Computed values

Compound	Symmetry	System	Method	Remark	Excess energy over the bulk crystal (0 K) [eV/atom]	Excess energy per nominal surface area (0 K) [J/m²]
Ru	P6_3/mmc	unsupported 0.95-nm-thick nanosheet with (11-20) faces, made, 7 atomic layers	RPBE on rescaled r²SCAN geometries	not checked against measurements	0.572	3.14
Rh	Fm-3m	free-standing 0.4 nm thick (110) film, 3 atomic layers	r2SCAN meta-GGA	not checked against measurements; magnetic here, unlike the bulk, perhaps spuriously	1.078	2.53
titanium nitride (TiN)	Fm-3m	unsupported 1.2-nm-thick nanosheet with (110) faces, made, 8 atomic layers	PBEsol on rescaled r²SCAN geometries	not checked against measurements	0.294	3.01
Cu	Fm-3m	unsupported 0.25-nm-thick nanosheet with (110) faces, made, 2 atomic layers	RPBE on rescaled r²SCAN geometries	not checked against measurements	0.701	1.18